Computed values

- 4H-SiC [P63mc], interstitial Fe, 4H polytype, charge +1, spin 3/2, about C3v symmetry, nucleus: Si with 4 C at 1.86 to 1.94 Å and 1 Fe at 2.48 Å, 2.48 Å from the atom with the most spin, mean of 3 alike: PBEsol on HSE06 geometries net spin on the atom (in its Voronoi cell) 0.007 electrons
- diamond cubic silicon [Fd-3m], Fe on a lattice site (Fe_Si), charge -1, spin 5/2, about Td symmetry, nucleus: Si with 4 Si at 2.35 to 2.36 Å, 7.7 Å from the atom with the most spin, mean of 12 alike: DD-PBE0 on HSE06 geometries net spin on the atom (in its Voronoi cell) 0.008 electrons
- monoclinic hafnia, C atom occupying an O lattice site (C_O), charge +3, spin 1/2, on the O site with 3 Hf at a mean 2.08 Å, about C1 symmetry, nucleus: Hf with 7 O at 2.07 to 2.20 Å, 2.91 Å from the atom with the most spin: HSE net spin on the atom (in its Voronoi cell) 0.008 electrons, net p spin on the atom (in its PAW sphere) 0.001 electrons, net d spin on the atom (in its PAW sphere) 0.006 electrons